When orthorhombic nickel digermanide (NiGe2) (space group Pnnm) is calculated with DFT-HSE06, the lowest q = 0 optical phonon frequency ν_opt (minus sign if imaginary) is 63.74 cm⁻¹.
When Cd2Mn2SeTe3 (space group P3m1) is calculated with DFT-PBEsol (remark: not the ground state), the lowest q = 0 optical phonon frequency ν_opt (minus sign if imaginary) is 23.12 cm⁻¹.
When rhombohedral Hg4CdSeTe4 (space group R3m) (+2.4% shear strain between [11-20] and [0001]) is calculated with Stillinger-Weber (force field), the lowest q = 0 optical phonon frequency ν_opt (minus sign if imaginary) is 23.28 cm⁻¹.
We ran DFT-r2SCAN on monoclinic SrZrSi2O7 (space group C2) (on the lattice of SrZrGe2O7) and found that its lowest q = 0 optical phonon frequency ν_opt (minus sign if imaginary) is 36.05 cm⁻¹, its average high-frequency dielectric constant is 3.184 and its long-wavelength index of refraction (isotropic average) is 1.784.
When cubic TeSnO4 (space group P2_13) is calculated with DFT-PBEsol, the lowest q = 0 optical phonon frequency ν_opt (minus sign if imaginary) is -40.48 cm⁻¹.
We ran SevenNet-0 (machine-learned potential) on Ta2CSb (space group P63/mmc) and found that its lowest q = 0 optical phonon frequency ν_opt (minus sign if imaginary) is 29.79 cm⁻¹.
We ran DFT-PBEsol on tetragonal Ag2CdO4 (space group I4_1/a) and found that its lowest q = 0 optical phonon frequency ν_opt (minus sign if imaginary) is 88.40 cm⁻¹.
When rhombohedral Ga5PAsSb3 (space group R3m) (+1.5% uniaxial strain along [11-20], other dimensions held) is calculated with PET-OMat-S (machine-learned potential), the lowest q = 0 optical phonon frequency ν_opt (minus sign if imaginary) is 34.19 cm⁻¹.
We ran HSEsol on cubic Ag4LaY (space group F-43m) and found that its lowest q = 0 optical phonon frequency ν_opt (minus sign if imaginary) is 66.32 cm⁻¹.
When CsLi2CeCl6 (space group R-3) is calculated with MACE-MPA-0 (machine-learned potential), the lowest q = 0 optical phonon frequency ν_opt (minus sign if imaginary) is 41.39 cm⁻¹.
We ran DFT-HSE06 on wurtzite magnesium telluride (-2% uniaxial strain along [11-20]) and found that its lowest q = 0 optical phonon frequency ν_opt (minus sign if imaginary) is 40.00 cm⁻¹.
When rhombohedral GeAs2Te4 (space group R-3m) (-1.2% uniaxial strain along [1-100]) is calculated with DFT (LDA), the lowest q = 0 optical phonon frequency ν_opt (minus sign if imaginary) is -30.63 cm⁻¹.